Computed values

PBEsol run on HfZr3O8 (C222), neutral O vacancy (site 3 of 3), 36-atom cell, from the pure elements finished: formation energy = 6.47 eV
PBEsol run on cadmium antimonide (CdSb2) (No. 164), (0001) slab, thickness t = 5.5 Å finished: surface energy = 0.88 J/m2
HSE06 run on cesium zinc indium phosphide (CsZnInP2) (No. 12), (100) slab, thickness t = 13.3 Å finished: surface energy = 0.42 J/m2
r²SCAN run on yttrium iridium silicide (Y2Ir3Si5) (No. 15), indium replacing silicon (In_Si) (site 3 of 3), 1/20 substitution finished: density of states within about 0.4 eV of the Fermi level = 0.324 states/eV per atom
HSE06 run on RuCo2Ni2 (C2/m), (100) surface, 10.8 Å film (remark: doubtful: it includes the strain energy of another functional's geometry) finished: surface energy = 1.88 J/m2
PBEsol run on auricupride (AuCu3), beryllium replacing copper (Be_Cu), 1/24 substitution finished: substitution energy = -0.03 eV
M06-SX run on cesium thallium antimonide (Cs2TlSb) (No. 44) (remark: doubtful) finished: calculated widest gap near the Fermi level = 0.471 eV, calculated gap between filled and empty levels = 0.471 eV
PET-OMat-S (machine-learned potential) run on C3OSc8Se4 (No. 166), neutral scandium monovacancy (V_Sc) (next to 3 C), 32-atom cell, μ_i = μ_i(pure element) finished: formation energy = 4.55 eV
r²SCAN run on MgTeO4 (P2/c) finished: volume = 10.9 Å³/atom
PBEsol run on Zr-Cu-Al compound ZrCuAl (No. 189), (10-10) slab, thickness t = 11.3 Å finished: work function = 3.63 eV
HSE06 run on gallium monoxide (No. 71), (010) slab, thickness t = 9.9 Å finished: electron affinity = 2.65 eV
r²SCAN run on thallium zirconium sulfide (Tl4ZrS4) (No. 12), zinc replacing thallium (Zn_Tl) (4-fold site), 1/12 substitution (remark: doubtful: the k-mesh, or the interpolation on it, may be too coarse) finished: net spin moment of the cell = 0.332 μB, largest spin moment on one atom = 0.014 μB
PBEsol run on Hf2Pt2S3Se5, neutral antisite sulfur on the platinum sublattice (S_Pt) in a sheet, supercell size: 36 atoms (remark: doubtful) finished: electron affinity = 4.89 eV
HISS run on magnesium gadolinium aluminum sulfide (MgGd3AlS7) (No. 173), neutral sulfur monovacancy (V_S) (site 1 of 3), supercell size: 24 atoms finished: calculated widest gap near the Fermi level = 2.474 eV, calculated gap between filled and empty levels = 2.474 eV, net spin moment of the cell = 42 μB, largest spin moment on one atom = 7.025 μB
r²SCAN+SOC run on zirconium aluminum carbide (Zr6AlC4) (No. 11), cadmium replacing aluminum (Cd_Al), 1/4 substitution finished: density of states within about 0.4 eV of the Fermi level = 0.349 states/eV per atom
r²SCAN run on In3O4 (I41/amd) finished: density of states within about 0.4 eV of the Fermi level = 0.191 states/eV per atom